DFT results

With DFT-HSE06, we obtain for LaCm₃O₄Cl₄ in Amm2 a theoretical Eg^dir of 5.70 eV and a theoretical band gap in the presence of spin-orbit coupling of 5.15 eV.
With DFT-HSE06, we obtain for TbAgCr₂O₈ in I4̄m2 (remark: 4f levels left out) a theoretical Eg^dir of 2.38 eV.